With MACE-MPA-0 (machine-learned potential), we obtain for YScAl4N6 (Cm) a vt (polycrystal) of 4.862 km s⁻¹ and a Debye temperature from elastic wave velocities of 742.4 K. Calculations on Cd4Hg4SSeTe6 (Pmm2) with MACE-MPA-0+D3(BJ) (machine-learned potential) yield a vt (polycrystal) of 1.352 km s⁻¹ and a Debye temperature from elastic wave velocities of 141.2 K. With MACE-MPA-0 (machine-learned potential), we obtain for ZrTiW12 (Cmmm) a vt (polycrystal) of 2.597 km s⁻¹ and a Debye temperature from elastic wave velocities of 341.1 K. Calculations on MgAg3 (Imm2) with EAM (force field) (remark: doubtful: it relaxed to a cell whose proportions differ from the given one's by over 8%) yield a vt (polycrystal) of 1.697 km s⁻¹ and a Debye temperature from elastic wave velocities of 216.6 K. Calculations on In2AlGaO6 (R3) with DFT (PBE) yield a vt (polycrystal) of 3.508 km s⁻¹ and a Debye temperature from elastic wave velocities of 521.2 K. With PET-OMat-S (machine-learned potential), we obtain for Nb5TeSeS2 (Cm) a vt (polycrystal) of 2.932 km s⁻¹ and a Debye temperature from elastic wave velocities of 364.8 K. Calculations on MnFe2Co2Ni7 (P2/m) with MACE-MPA-0 (machine-learned potential) yield a vt (polycrystal) of 3.404 km s⁻¹ and a Debye temperature from elastic wave velocities of 503.8 K. With AM05, we obtain for ordered Si0.125Ge0.875 (P-43m) a vt (polycrystal) of 3.176 km s⁻¹ and a Debye temperature from elastic wave velocities of 368.8 K. Calculations on ordered Ta0.25Nb0.75 (Fm-3m) with PET-OMAD-S (machine-learned potential) yield a vt (polycrystal) of 1.386 km s⁻¹ and a Debye temperature from elastic wave velocities of 180.4 K. Calculations on MgCdInGa3O8 (R3m) with SevenNet-l3i5 (machine-learned potential) yield a vt (polycrystal) of 3.093 km s⁻¹ and a Debye temperature from elastic wave velocities of 451.2 K. With GFN1-xTB (tight binding), we obtain for In6SbAs2P3 (P31m) a vt (polycrystal) of 1.841 km s⁻¹ and a Debye temperature from elastic wave velocities of 203.1 K. With DFT (PBEsol), we obtain for Ce3ZrO8 (Pm-3m) a vt (polycrystal) of 3.453 km s⁻¹ and a Debye temperature from elastic wave velocities of 495.8 K. With MACE-MPA-0 (machine-learned potential), we obtain for Al3In2Ga3N8 (P-4) a vt (polycrystal) of 4.158 km s⁻¹ and a Debye temperature from elastic wave velocities of 598.4 K. With PET-MAD-S 1.6 (machine-learned potential), we obtain for YLuB4C4 (P4/m) a vt (polycrystal) of 4.158 km s⁻¹ and a Debye temperature from elastic wave velocities of 636.7 K. With SevenNet-0 (machine-learned potential), we obtain for In2ScGaAl4O12 (P1) a vt (polycrystal) of 3.716 km s⁻¹ and a Debye temperature from elastic wave velocities of 546.4 K. With MACE-MPA-0 (machine-learned potential), we obtain for Hg4S2TeSe (Pm) a vt (polycrystal) of 1.313 km s⁻¹ and a Debye temperature from elastic wave velocities of 140.7 K. With PET-OMat-S (machine-learned potential), we obtain for TiMoWNiGe8 (Pm) a vt (polycrystal) of 2.814 km s⁻¹ and a Debye temperature from elastic wave velocities of 367.1 K. Calculations on NbW (Pm-3m) with DFT (PBE) yield a vt (polycrystal) of 2.441 km s⁻¹ and a Debye temperature from elastic wave velocities of 318.1 K. Calculations on Zn3Cd2HgS6 (P1) with PET-OMat-S (machine-learned potential) yield a vt (polycrystal) of 2.174 km s⁻¹ and a Debye temperature from elastic wave velocities of 254.7 K. With PET-OMAD-S (machine-learned potential), we obtain for MgCdZn8Se10 (Pm) a vt (polycrystal) of 2.165 km s⁻¹ and a Debye temperature from elastic wave velocities of 252.8 K. Calculations on Y3NiPd2Al3 (P-6) with MACE-MPA-0 (machine-learned potential) yield a vt (polycrystal) of 2.408 km s⁻¹ and a Debye temperature from elastic wave velocities of 296.7 K. With PET-OMat-S (machine-learned potential), we obtain for V4Co4SnSi3 (P-43m) a vt (polycrystal) of 3.678 km s⁻¹ and a Debye temperature from elastic wave velocities of 506.7 K. With MACE-MPA-0 (machine-learned potential), we obtain for Co10Ag3Pd (Pm) a vt (polycrystal) of 2.739 km s⁻¹ and a Debye temperature from elastic wave velocities of 388.2 K. Calculations on Mg2CdZn3O6 (C2) with MACE-MPA-0 (machine-learned potential) yield a vt (polycrystal) of 2.752 km s⁻¹ and a Debye temperature from elastic wave velocities of 392.0 K. Calculations on SnSiC2 (I-42d) with DFT (PBE) yield a vt (polycrystal) of 4.835 km s⁻¹ and a Debye temperature from elastic wave velocities of 673.7 K. Calculations on Mg2ZnCd3O6 (Cm) with SevenNet-l3i5 (machine-learned potential) yield a vt (polycrystal) of 2.404 km s⁻¹ and a Debye temperature from elastic wave velocities of 330.8 K. Calculations on MnZn3S4 (Pm-3m) with PET-OMat-S (machine-learned potential) yield a vt (polycrystal) of 2.906 km s⁻¹ and a Debye temperature from elastic wave velocities of 377.1 K. With MACE-MPA-0 (machine-learned potential), we obtain for Fe6CoNiB8 (C2) a vt (polycrystal) of 4.607 km s⁻¹ and a Debye temperature from elastic wave velocities of 767.8 K. Calculations on luzonite-type In0.25Ga0.75P (P-43m) with GFN1-xTB (tight binding) yield a vt (polycrystal) of 2.958 km s⁻¹ and a Debye temperature from elastic wave velocities of 344.8 K. Calculations on CsK3Ag4Ti2Te8 (Amm2) with PET-OMat-S+D3(BJ) (machine-learned potential) yield a vt (polycrystal) of 1.362 km s⁻¹ and a Debye temperature from elastic wave velocities of 143.0 K. With DFT (PBE), we obtain for InAl4P3As2 (R3m) a vt (polycrystal) of 3.465 km s⁻¹ and a Debye temperature from elastic wave velocities of 403.5 K. Calculations on Mg5Zn3Se6Te2 (P1) with PET-OMat-S+D3(BJ) (machine-learned potential) yield a vt (polycrystal) of 1.987 km s⁻¹ and a Debye temperature from elastic wave velocities of 223.9 K.